First-principles data

At the r2SCAN meta-GGA level, interstitial O2 in a-InGaZnO4 (charge -1, as a superoxide ion, with O bonded to no metal, and O bonded to Ga at 2.04 Å, In at 2.23 Å) (remark: a learned potential made the glass) shows an interatomic distance in the O–O bond of 1.327 Å, a maximum harmonic wavenumber ν̃_max of the defect atoms, host held fixed of 1151 cm^-1 and an average Bader charge of those O atoms of -0.38 e.
According to r2SCAN meta-GGA, an interstitial O2 molecule in amorphous In-Ga-Zn oxide (In:Ga:Zn = 2:1:2) (charge -1, as a superoxide ion, with O bonded to Zn at 2.23 Å, and O bonded to Zn at 2.08 Å, Zn at 2.17 Å) (remark: a learned potential made the glass) has an interatomic distance in the O–O bond of 1.327 Å, a maximum harmonic wavenumber ν̃_max of the defect atoms, host held fixed of 1147 cm^-1 and an average Bader charge of those O atoms of -0.43 e.